Computed values

compound  symmetry  system  method  remark  result
NbSi2  P6222  dissolved Be, rich limits set by the pure elements or spontaneous vacancies, ignoring other compounds  PBEsol on r²SCAN geometries  the same calculation in r2SCAN missed its lab check  equilibrium activation energy Q for diffusion via Si vacancies in the Nb-rich limit, measured from its lowest-energy site 2.74 eV; Si-rich equilibrium activation enthalpy of diffusion via V_Si, with its most stable site as the zero of energy 3.73 eV
IrSi  #62  potassium impurity atoms dissolved, rich limits set by the pure elements or spontaneous vacancies, ignoring other compounds  RPBE on r²SCAN geometries  the same calculation in r2SCAN missed its lab check; may not be converged with the cell's size; this route is in doubt  equilibrium activation energy Q for diffusion via Si vacancies in the Ir-rich limit, measured from its lowest-energy site 2.06 eV; Si-rich equilibrium activation enthalpy of diffusion via V_Si, with its most stable site as the zero of energy 5.38 eV
RhSi  #62  antimony impurity atoms dissolved, rich limits set by the pure elements or spontaneous vacancies, ignoring other compounds  PBEsol on r²SCAN geometries  the same calculation in r2SCAN missed its lab check  equilibrium activation energy Q for diffusion via Si vacancies in the Rh-rich limit, measured from its lowest-energy site 2.61 eV; Si-rich equilibrium activation enthalpy of diffusion via V_Si, with its most stable site as the zero of energy 4.38 eV
Si$_2$Ti  #63  antimony impurity atoms dissolved, rich limits set by the pure elements or spontaneous vacancies, ignoring other compounds  PBEsol on r²SCAN geometries  the same calculation in r2SCAN missed its lab check  equilibrium activation energy Q for diffusion via Si vacancies in the Ti-rich limit, measured from its lowest-energy site 0.43 eV; Si-rich equilibrium activation enthalpy of diffusion via V_Si, with its most stable site as the zero of energy 1.44 eV